First-principles data

C4H2N10O7 (space group Pc)
functional: rVV10
remark: doubtful
effective mass of electrons: 7.78 m_0

Sc3NiZn2 (space group P4/mmm)
functional: WC
mean density of states in a window of roughly ±0.2 eV centred on EF: 0.756 states/eV per atom

SrTiNiAs2 (space group I-4m2), on the lattice of SrVNiAs2
functional: DFT (LDA)
calculated band gap: 0.00 eV

MgCdSe2 (space group Amm2), +1% biaxial strain in the (100) plane
functional: SOGGA
median optical transition energy: 5.291 eV
strain energy: 0.400 meV atom⁻¹
mean in-plane stress (negative in compression): 0.332 GPa